Computed values

Calculations on ZrV26 (Im-3m) with r²SCAN yield a crystal density of 6.22 g/cm3, a cohesion energy of 4.70 eV atom⁻¹ and a density of states at the Fermi level of 0.95 per eV per atom.

Calculations on Ag$_{2}$HfI$_{2}$Cl$_{4}$ (P2/c, no. 13) with r2SCAN+rVV10 yield a crystal density of 4.97 g/cm3, a formation energy ΔE$_{cp}$ relative to the most competing phases of 8 meV per atom and a cohesion energy of 3.67 eV atom⁻¹.

Calculations on Sn2GeF6 (P-1) with r²SCAN yield a crystal density of 4.41 g/cm3, a formation energy ΔE$_{cp}$ relative to the most competing phases of 34 meV per atom and a cohesion energy of 4.07 eV atom⁻¹.

With r2SCAN+rVV10, we obtain for Cs$_{2}$Ba$_{2}$Te$_{3}$ (I2$_{1}$3, no. 199) a crystal density of 5.03 g/cm3, a formation energy ΔE$_{cp}$ relative to the most competing phases of 60 meV per atom and a cohesion energy of 3.62 eV atom⁻¹.